Simulation summary

ordered Ba0.5Sr0.5NiPb3 [Amm2, orthorhombic] was studied in PET-OMat-S (machine-learned potential), where its bulk modulus equals 45 GPa.
Pt substituting for Ir in Cr3Ir [Pm-3n] (1 in 8) was studied in rev-vdW-DF2 (remark: doubtful: it includes the strain energy of another functional's geometry), where its substitution energy equals 0.2 eV.
Hf3Pt2Se10 [C2/m] was studied in PET-OMat-S+D3(BJ) (machine-learned potential), where its energy of formation equals -0.9 eV per atom.
The (001) surface of Sn3InLa3 [C2/m, monoclinic] (14.7 Å thin film) was studied in vdW-DF-cx, where its density of states within about 0.2 eV of the Fermi level equals 0.586 states/eV per atom.
The (001) surface of IrPTe [P213, cubic] (9.0 Å thin film) was studied in HISS, where its calculated smallest direct gap equals 1.025 eV.
Neutral V(In) (site 2 of 2) in BiIn4Ag15 [P4/mmm, tetragonal] (40-atom supercell, elemental reference states) was studied in GGA-PBEsol, where its defect formation energy equals 1.1 eV.
The (110) surface of ZnLa2Ca [P4mm, tetragonal] (10.3 Å thin film) was studied in GGA-PBEsol, where its work function equals 2.9 eV.
Within r²SCAN, the (010) surface of Ba2BiSbO6 [C2/m] (9.0 Å film) is found to have a surface energy of 1.0 J/m².
Within MS-PBEl, neutral V(Pt) (next to 8 Pt and 4 Sb) in Pt6CrSb [P4/mmm, tetragonal] (cell size N_atoms = 32) is found to have a density of states within about 0.4 eV of the Fermi level of 0.775 states/eV per atom, a spin polarisation near the Fermi level of 38.56 %, a net spin moment of the cell of 13.92 μB and a largest spin moment on one atom of 3.143 μB.
Nb(Ti) in SnV2Ti [P42/mmc, tetragonal] (dopant: Nb, 25%) was studied in OFR2 (remark: doubtful: the cells may differ in a second way, such as a distortion that only some of them made, so their differences needn't come from the stated change), where its density of states within about 0.4 eV of the Fermi level equals 1.319 states/eV per atom.
Within GGA-PBEsol, Ag6Ca5Sr [P2/m, monoclinic] is found to have a density of states within about 0.4 eV of the Fermi level of 0.673 states/eV per atom.
The (001) surface of Sr2CuP2O8 [C2/m] (18.8 Å film) was studied in HSE06 (remark: not the ground state), where its surface energy equals 0.4 J/m².